DFT results

Within PET-OMat-S+D3(BJ) (machine-learned potential), ordered Ge₀.₄Sn₀.₆S₁.₂Se₀.₈ in P3m1 is found to have a Hill shear modulus of 18.38 GPa, a Young's modulus (Voigt–Reuss–Hill average) of 47.83 GPa, a C11 of 114.1 GPa, a C12 of 47.41 GPa, a C13 of 20.68 GPa and a C33 of 33.47 GPa.
TiRhP in Pnma was studied in PBEsol, where its heat of formation equals -1.26 eV/atom.